r2SCAN+rVV10 run on CaInSeBr₃ (#156) finished: VB1–VB2 splitting at the VBM = 0.00 eV, smallest splitting between the lowest and next conduction bands near the conduction band minimum = 2.89 eV, minimum splitting between the top two valence bands near the VBM = 0.00 eV, electron effective mass averaged in the layer plane = 0.21 m_0
r2SCAN+U run on NaLiNiF6 (P312) finished: formation energy from the elements = -2.34 eV/atom
PBE with spin-orbit coupling run on ordered Cs₀.₅Rb₀.₅SnBi (#187) finished: GGA-PBE inversion energy Δ_inv (negative for inverted band order) = -0.80 eV
r2SCAN+rVV10 run on BaBiO3 (Pm-3m) finished: crystallographic density D_x = 7.93 g/cc, decomposition energy (negative if stable) = 28 meV/atom, cohesive energy = 4.71 eV/atom, density of states at the Fermi level = 0.16 per eV per atom; vs experiment: BaBiO3 (orthorhombic): density 7.88 g/cm³
r2SCAN+rVV10 run on Ca(SCN)Cl (#62) finished: calculated band gap = 4.04 eV
the learned potential PET-MAD, at its own relaxed structure and not DFT's run on La₂YGe₂Cl₃ (#12) finished: mean atomic volume of the MLFF-optimized structure = 26.75 Å³/atom, MLFF-predicted E_form after MLFF relaxation = -1.846 eV/atom, ΔE_MLIP vs. competing phases (all phases MLIP-relaxed) = 54 meV/atom
DFT (r2SCAN) run on Sr2AgZn3 (Imm2) finished: volume = 25.6 Å³/atom
DFT (r2SCAN) run on Li₂TlLuO₄ (#26) finished: volume = 12.0 Å³/atom